Simulation summary

amorphous In-Zn oxide (In:Zn = 1:3), O atom (bonded to 1 In and 3 Zn; to 1 In and 2 Zn without the defect; 3.52 Å from the defect) at interstitial H (charge -1; as a hydroxyl; nearest metals Zn at 2.2 Å, Zn at 2.4 Å, Zn at 2.5 Å, Zn at 2.5 Å and Zn at 2.6 Å) | r²SCAN (remark: such values missed their lab check; a learned potential made the glass; it may ionize in a larger cell; metals trap two of the electrons, and in HSE06 such forms are almost never as stable as charge +1) | ¹⁷O quadrupole coupling C_Q (eQV_zz/h) -2.51 MHz | EFG tensor asymmetry 0.57
non-crystalline In-Ga oxide of metal composition In:Ga = 2:1, O atom (bonded to 3 In; 3.51 Å from the defect) at an O vacancy (charge +2; the missing O was bonded to 3 In; nearest metals In at 1.8 Å, In at 2.1 Å, In at 2.5 Å, In at 3.3 Å and Ga at 3.3 Å) | r²SCAN (remark: such values missed their lab check; a learned potential made the glass; includes a lasting rearrangement of the glass) | ¹⁷O quadrupole coupling C_Q (eQV_zz/h) 5.87 MHz | EFG tensor asymmetry 0.36
non-crystalline Ga-Zn oxide of metal composition Ga:Zn = 5:1, O atom (bonded to 1 Ga and 2 Zn at 1.86 to 1.93 Å), defect-free, quenched sample 4 | HSE06 on r2SCAN geometries (remark: such values missed their lab check; a learned potential made the glass) | ¹⁷O quadrupole coupling C_Q (eQV_zz/h) 5.48 MHz
amorphous 2:1:2 indium-gallium-zinc oxide, O atom (bonded to 1 In, 1 Ga and 2 Zn; 3.34 Å from the defect) at an O vacancy (charge +2; the missing O was bonded to 2 In and 1 Ga; nearest metals Ga at 2.0 Å, In at 2.2 Å, In at 2.5 Å, Ga at 3.3 Å and Zn at 3.6 Å) | LAK on r2SCAN geometries (remark: such values missed their lab check; a learned potential made the glass; includes a lasting rearrangement of the glass) | ¹⁷O quadrupole coupling C_Q (eQV_zz/h) 2.35 MHz
amorphous In-Ga-Zn oxide (In:Ga:Zn = 1:1:4), O atom (bonded to 2 Ga and 1 Zn; 2.82 Å from the defect) at an O vacancy holding two H (charge 0; as two H on metals; the missing O was bonded to 1 In, 1 Ga and 2 Zn; nearest metals Ga at 1.8 Å, Zn at 2.1 Å, In at 2.4 Å, Zn at 2.6 Å and Ga at 3.3 Å) | r²SCAN (remark: such values missed their lab check; a learned potential made the glass) | ¹⁷O quadrupole coupling C_Q (eQV_zz/h) 4.16 MHz | EFG tensor asymmetry 0.79
non-crystalline In-Ga oxide of metal composition In:Ga = 1:2, O atom (bonded to 1 In and 2 Ga; 3.61 Å from the defect) at interstitial H (charge +1; as a hydroxyl; nearest metals Ga at 2.3 Å, Ga at 2.4 Å, In at 2.8 Å, Ga at 3.0 Å and Ga at 3.0 Å) | r²SCAN (remark: such values missed their lab check; a learned potential made the glass) | ¹⁷O quadrupole coupling C_Q (eQV_zz/h) 5.75 MHz | EFG tensor asymmetry 0.28
amorphous 2:1:3 indium-gallium-zinc oxide, O atom (bonded to 2 In, 1 Ga and 1 Zn at 1.88 to 2.26 Å), defect-free, quenched sample 5 | HSE06 on r2SCAN geometries (remark: such values missed their lab check; a learned potential made the glass; the sign means little, as η is near 1) | ¹⁷O quadrupole coupling C_Q (eQV_zz/h) -1.97 MHz
non-crystalline In-Zn oxide of metal composition In:Zn = 1:1, O atom (bonded to 2 In and 1 Zn; 3.36 Å from the defect) at interstitial H (charge -1; as H on metal; nearest metals Zn at 1.6 Å, In at 2.0 Å, Zn at 2.4 Å, Zn at 2.7 Å and Zn at 3.1 Å) | r²SCAN (remark: such values missed their lab check; a learned potential made the glass; usually not the lowest form at this charge; includes a lasting rearrangement of the glass) | ¹⁷O quadrupole coupling C_Q (eQV_zz/h) 5.39 MHz | EFG tensor asymmetry 0.38
glassy InGaZnO4, O atom (bonded to 3 In and 1 Zn; 3.13 Å from the defect) at an O vacancy with one H 2.2 Å away (charge -1; as H on metal; the missing O was bonded to 1 In, 1 Ga and 1 Zn; the metals nearest to the vacant site are In at 1.6 Å, Ga at 1.7 Å, Zn at 2.5 Å, Zn at 2.7 Å and Ga at 3.7 Å) | LAK on r2SCAN geometries (remark: such values missed their lab check; a learned potential made the glass; metals trap two of the electrons, and in HSE06 such forms are almost never as stable as charge +1; the sign means little, as η is near 1) | ¹⁷O quadrupole coupling C_Q (eQV_zz/h) 2.50 MHz
amorphous 1:1:2 indium-gallium-zinc oxide, O atom (bonded to 2 In and 2 Zn; 2.83 Å from the defect) at an O vacancy holding one H (charge -1; as H on metal; the missing O was bonded to 1 Ga and 2 Zn; nearest metals Zn at 1.6 Å, Ga at 1.7 Å, Zn at 2.1 Å, Zn at 3.2 Å and Ga at 3.3 Å) | HSE06 on r2SCAN geometries (remark: such values missed their lab check; a learned potential made the glass; it may ionize in a larger cell; metals trap two of the electrons, and in HSE06 such forms are almost never as stable as charge +1) | ¹⁷O quadrupole coupling C_Q (eQV_zz/h) -3.65 MHz
amorphous 3:1:1 indium-gallium-zinc oxide, O atom (bonded to 3 In at 2.06 to 2.18 Å), defect-free, quenched sample 5 | HSE06 on r2SCAN geometries (remark: such values missed their lab check; a learned potential made the glass) | ¹⁷O quadrupole coupling C_Q (eQV_zz/h) 3.24 MHz
non-crystalline Ga-Zn oxide of metal composition Ga:Zn = 2:1, O atom (bonded to 2 Ga and 2 Zn; 2.72 Å from the defect) at an O vacancy holding two H (charge +2; as one H on metal and a hydroxyl; the missing O was bonded to 2 Ga and 1 Zn; nearest metals Ga at 1.7 Å, Zn at 2.0 Å, Ga at 2.5 Å, Zn at 2.9 Å and Ga at 3.1 Å) | LAK on r2SCAN geometries (remark: such values missed their lab check; a learned potential made the glass; includes a lasting rearrangement of the glass) | ¹⁷O quadrupole coupling C_Q (eQV_zz/h) -3.93 MHz
amorphous 1:3:6 indium-gallium-zinc oxide, O atom (bonded to 2 Ga and 1 Zn at 1.84 to 1.93 Å), defect-free, quenched sample 7 | r²SCAN (remark: such values missed their lab check; a learned potential made the glass) | ¹⁷O quadrupole coupling C_Q (eQV_zz/h) 5.97 MHz | EFG tensor asymmetry 0.48
amorphous Ga-Zn oxide (Ga:Zn = 1:2), O atom (bonded to 1 Ga and 2 Zn; 3.19 Å from the defect) at an O vacancy with one H 2.6 Å away (charge -1; as H on metal; the missing O was bonded to 4 Zn; the metals nearest to the vacant site are Zn at 1.5 Å, Zn at 1.6 Å, Zn at 1.8 Å, Zn at 2.1 Å and Zn at 3.5 Å) | HSE06 on r2SCAN geometries (remark: such values missed their lab check; a learned potential made the glass; metals trap two of the electrons, and in HSE06 such forms are almost never as stable as charge +1) | ¹⁷O quadrupole coupling C_Q (eQV_zz/h) 5.23 MHz
non-crystalline Ga-Zn oxide of metal composition Ga:Zn = 1:5, O atom (bonded to 4 Zn at 1.94 to 2.23 Å), defect-free, quenched sample 6 | r²SCAN (remark: such values missed their lab check; a learned potential made the glass) | ¹⁷O quadrupole coupling C_Q (eQV_zz/h) -1.53 MHz | EFG tensor asymmetry 0.43
non-crystalline In-Zn oxide of metal composition In:Zn = 5:1, O atom (of a hydroxyl; neighbours In at 2.09 Å (which has 5 O), In at 2.16 Å (6 O); H at 0.978 Å; 0.98 Å from the defect) at an O vacancy holding two H (charge +2; as one H on metal and a hydroxyl; the missing O was bonded to 2 In and 1 Zn; nearest metals Zn at 1.8 Å, In at 2.2 Å, In at 2.5 Å, In at 3.4 Å and In at 3.4 Å) | HSE06 on r2SCAN geometries (remark: such values missed their lab check; a learned potential made the glass) | ¹⁷O quadrupole coupling C_Q (eQV_zz/h) -5.71 MHz | EFG tensor asymmetry 0.85